At the TPSS level, a substitutional Ag impurity at the Pd site in cubic PtPdSi (F-43m) (1 out of 8) (remark: doubtful) shows an average DOS within approximately ±0.4 eV of the Fermi level of 0.408 states/eV per atom. According to PW91, the (010) surface of TaNbP4 (Cm) (4.9 Å film) (remark: doubtful: it includes the strain energy of another functional's geometry) has a surface formation energy of 1.97 J/m^2. According to r²SCAN, a sheet of Ni2Ga2S4BrCl3 (remark: doubtful) has a spin polarization P close to the Fermi level of 33.30 %. At the r²SCAN level, a slab model of the (11-20) surface of InAl₂N₃ (around 10 Å in thickness, indices relative to the ordered structure's axes) shows a calculated lowest direct bandgap of 1.504 eV. At the GGA-PBEsol level, a neutral vacancy on the Sn sublattice in trigonal SnGe₂SeTe₂ (P3m1) (24 atoms/cell) shows a mean outward NN displacement Δr around the defect of 0.073 Å and a largest host-atom relaxation distance of 0.268 Å. According to GGA-PBEsol, a substitutional vanadium impurity at the Ta site in hexagonal TaNb₂N₃ (P-6m2) (1 out of 4) has an average DOS within approximately ±0.4 eV of the Fermi level of 0.122 states/eV per atom. At the GGA-PBEsol level, Hg substituting for In (next to 1 As and 3 Sb) in CuPt-ordered In2AsSb (R3m) (1 in 14) shows an average DOS within approximately ±0.4 eV of the Fermi level of 0.150 states/eV per atom. According to LDA, tetragonal ScIn₃Te₄ (I-42m) (remark: doubtful: the gap is so narrow that the bands may be crossed or inverted) has a calculated lowest direct bandgap of 0.100 eV. According to HSE06@PBE, the 2H-gallium arsenide(11-20) surface (8.1 Å thin film) has an E_vac − E_VBM of 5.53 eV. Experimentally, GaAs (F-43m) has an ionisation energy of 5.47 eV (vacuum-cleaved surface). According to GGA-PBEsol, neutral interstitial Bi in zinc-blende gallium bismuthide (32-atom supercell, Ga-rich conditions) has a formation enthalpy of 1.49 eV. At the HSEsol level, the monoclinic ordered Al₀.₂₅Ga₀.₇₅N(010) surface (Cm) (4.7 Å thin film) shows an E_vac − E_VBM of 6.34 eV. At the PET-OMAD-S (machine-learned potential) level, hexagonal Pt₆TaGeSi (P-6) shows a shear modulus (VRH average) of 46.60 GPa, a polycrystalline Young's modulus (Hill) of 130.3 GPa, an elastic stiffness c11 of 287.8 GPa, an elastic stiffness c12 of 204.5 GPa, an elastic stiffness c13 of 193.4 GPa and an elastic stiffness c33 of 213.2 GPa. At the GGA-PBEsol level, the tetragonal TiGeSb(100) surface (P4/nmm) (3.7 Å thin film) shows a surface formation energy of 1.30 J/m^2. At the GGA-PBE level, the zinc-blende Si₀.₅Ge₀.₅(110) surface (H-terminated 4.0 Å slab) shows an E_vac − E_VBM of 5.02 eV. According to GGA-PBE, the rhombohedral GaAlNP(11-20) surface (R3m) (3.5 Å thin film) has an EA of 3.44 eV. At the PBE+D3(BJ) level, a neutral vacancy on the Ga sublattice in zinc-blende gallium phosphide (F-43m) (32-atom supercell, Ga-rich conditions) (remark: doubtful: it includes the strain energy of another functional's geometry) shows a formation enthalpy of 4.45 eV. At the HSE06@PBE level, the hexagonal zinc sulfide(11-20) surface (7.6 Å thin film) shows an E_vac − E_VBM of 7.03 eV. Experiment gives ZnS (phase not stated) an ionisation energy of 7.5 eV. At the r2SCAN+D4 level, an ultrathin sheet of SrCaCd₂Br₈ shows an EA of 3.97 eV. At the GGA-PBE level, a substitutional In impurity at the Rh site in tetragonal RhO₂ (rhodium dioxide) (P4₂/mnm) (1 out of 8) shows an energy of substitution of -0.42 eV. According to LDA, the (11-20) surface plane of rhombohedral NaBiF₄ (sodium bismuth fluoride) (R-3m) (8.0 Å thin film) has a surface formation energy of 0.35 J/m^2. At the GGA-PBEsol level, rhombohedral NaLiNb₂O₆ (R3) shows a volume per atom of 11.3 Å3/atom. At the GGA-PBE level, the orthorhombic MgYRu(010) surface (Cmcm) (9.1 Å thin film) shows a WF of 3.35 eV. At the PBEsol+D3 level, rhombohedral Ga₅Al₂As₃Sb₄ (R3m) shows an E_f of -0.18 eV atom⁻¹. According to r2SCAN+D4, the (001) surface of rock-salt LaSb (Fm-3m) (9.8 Å film) has a calculated electronic band gap of 0.00 eV. Measurements on bulk LaSb (NaCl type, Fm-3m) find a band gap of 0 eV (a metal, no gap). At the GGA-PBE level, an ultrathin sheet of Hf₂ZrSe₅Te shows a nearest-neighbor distance averaged over all atoms of 2.702 Å, a thickness between the outermost atoms of 3.466 Å, an a-axis lattice constant of 3.816 Å, a cell length b of 19.80 Å and a mean separation ⟨d⟩ between selenium and its 3 closest neighbors of 2.690 Å. According to GGA-PBE, orthorhombic Si₃Ge₂Sn (Imm2) (remark: doubtful: the gap is so narrow that the bands may be inverted) has a directionally averaged hole effective mass (harmonic mean) of 0.092 m₀. According to RPBE, a substitutional Se impurity at the Br site in orthorhombic ordered LiCl₀.₇₅Br₀.₂₅ (Cmmm) (1 out of 4) (remark: doubtful: it includes the strain energy of another functional's geometry) has an energy of substitution of 2.65 eV. According to LDA, a neutral vacancy on the P sublattice in CuAu-ordered GaP₀.₅As₀.₅ (P-4m2) (32 atoms/cell) has a mean outward NN displacement Δr around the defect of -0.218 Å and a largest host-atom relaxation distance of 0.241 Å. According to GGA-PBE, rhombohedral Tl₃GaAl₄ (R-3m) has an average DOS within approximately ±0.4 eV of the Fermi level of 0.470 states/eV per atom. At the GGA-PBEsol level, the (010) surface plane of orthorhombic TlVO₃ (thallium metavanadate) (Pbcm) (11.0 Å thin film) shows an E_vac − E_VBM of 6.86 eV. At the B3LYP level, a substitutional Pb impurity at the Bi site (site 3 of 4) in monoclinic ordered BiI₀.₇₅Br₀.₂₅ (Cm) (1 out of 12) (remark: doubtful) shows a calculated widest band gap in the vicinity of the Fermi level of 0.856 eV. According to GGA-PBE, monoclinic Cd₃ZnSe₃S (Pm) has a volume per atom of 27.1 Å3/atom.